{"compound": "organosilicate glass (SiCOH) with CH3/Si = 2/3 (Si₂₇C₁₈O₄₅H₅₄ model)", "system": "reaction Si-O + HBr → Si-Br + H-O of one molecule with one Si-O bond, at one 1.62 Å bond picked as typical, with the attacked Si bonded to 3 O and 1 C, and the leaving O to 2 Si at an angle of 150° to the bond", "method": "r2SCAN+rVV10", "remark": "the glass is a bond-switching model; rough, as the saddle's unstable mode wasn't resolved", "zero-point energy (ZPE) contribution to the transition state energy, referenced to the isolated molecule and the empty glass [eV]": 0.13}
{"compound": "OH-covered Cu₂O(100) (5.6 bridging OH per nm²), a model for native Cu oxide", "system": "reaction C4H12NOSi* + H2O → C4H13NOSi + OH* at a full inhibitor layer of bis(dimethylamino)dimethylsilane (bound by SiMe2(NMe2)2 + H* → SiC4H12N* + C2H7N; 1.4 per nm²), 1.43 nm² cell", "method": "r2SCAN+rVV10", "remark": "the saddle may be that of another motion", "zero-point correction to the TS energy referenced to the separated reactants [eV]": 0.05}
{"compound": "CH₂-bridged OSG (SiCOH) with CH₂ at 25% of the bridging sites (modeled as Si₃₂C₁₆O₄₈H₃₂)", "system": "reaction Si-O + HCl → Si-Cl + H-O of one molecule with one Si-O bond, at one 1.63 Å bond picked for a low transition state, with the attacked Si bonded to 3 O and 1 C, and the leaving O to 2 Si at an angle of 130° to the bond", "method": "r2SCAN+rVV10", "remark": "the glass is a bond-switching model; rough, as the saddle's unstable mode wasn't resolved; the attacked bond doesn't fully break", "zero-point energy (ZPE) contribution to the transition state energy, referenced to the isolated molecule and the empty glass [eV]": 0.10}
{"compound": "SiOCN (amorphous, 11 at% H, model formula Si₄₀O₄₀N₁₈C₁₀H₁₄)", "system": "reaction Si-N + HF → Si-F + H-N of one molecule with one Si-N bond, at one 1.73 Å bond picked for a low transition state, with the attacked Si bonded to 2 O, 1 N and 1 C, and the leaving N to 3 Si at angles of 107° and 135° to the bond", "method": "r2SCAN+rVV10", "remark": "the glass is a bond-switching model; the highest of 2 saddles; rough, as the saddle's unstable mode wasn't resolved; the attacked bond doesn't fully break", "zero-point energy (ZPE) contribution to the transition state energy, referenced to the isolated molecule and the empty glass [eV]": 0.11}